- Ti8C3N4 (I4/mmm): r²SCAN B0 254 GPa
- Ba2AuIn5 (Amm2): r²SCAN B0 37 GPa
- TaV2C (Cmcm): r²SCAN B0 222 GPa
- Sr2Fe(CN)2 (Ibam): r²SCAN B0 104 GPa
- TiSn(BO3)2 (R-3): r²SCAN B0 121 GPa
- ordered Cd0.75Zn0.25Se (I-42m): r2SCAN+rVV10 B0 57 GPa
- Zr6Tc5Pt (Immm): r²SCAN B0 183 GPa
- In2Ge2O7 (P21/c): r²SCAN B0 136 GPa
- HfSiAs (P4/nmm): r2SCAN+rVV10 B0 135 GPa
- ScHfRh2 (I4/mmm): r²SCAN B0 169 GPa
- ScIrGe (P-62m): r²SCAN B0 177 GPa
- ScGaO3 (R-3): r²SCAN B0 209 GPa